DFT results

molysite (FeCl₃) [R3̄] was studied in r2SCAN+rVV10, where its stabilisation energy of spiral magnetic order with respect to the lowest-energy collinear order equals 0.5 meV per magnetic atom, its spin-spiral rotation angle per unit length equals 230 ° per nm, its pitch length of the magnetic spiral equals 16 Å and its canting angle from collinear alignment of the spin spiral's closest spins that rotate relative to each other equals 69 °.
ZnVF₄ [I4₁md] was studied in r²SCAN, where its stabilisation energy of spiral magnetic order with respect to the lowest-energy collinear order equals 0.0 meV per magnetic atom, its spin-spiral rotation angle per unit length equals 0 ° per nm and its canting angle from collinear alignment of the spin spiral's closest spins that rotate relative to each other equals 0.00 °.
Zn₂CoMnO₄ [Pm] was studied in r2SCAN+U+rVV10, where its stabilisation energy of spiral magnetic order with respect to the lowest-energy collinear order equals 7.7 meV per magnetic atom, its spin-spiral rotation angle per unit length equals 335 ° per nm, its pitch length of the magnetic spiral equals 11 Å and its canting angle from collinear alignment of the spin spiral's closest spins that rotate relative to each other equals 70 °.
ZnMnO₂ [Cm] was studied in r2SCAN+U, where its stabilisation energy of spiral magnetic order with respect to the lowest-energy collinear order equals 1.7 meV per magnetic atom, its spin-spiral rotation angle per unit length equals 474 ° per nm, its pitch length of the magnetic spiral equals 8 Å and its canting angle from collinear alignment of the spin spiral's closest spins that rotate relative to each other equals 26 °.
FeInO₃ [R3m] was studied in r2SCAN+U+rVV10, where its stabilisation energy of spiral magnetic order with respect to the lowest-energy collinear order equals 13.2 meV per magnetic atom, its spin-spiral rotation angle per unit length equals 359 ° per nm, its pitch length of the magnetic spiral equals 10 Å and its canting angle from collinear alignment of the spin spiral's closest spins that rotate relative to each other equals 61 °.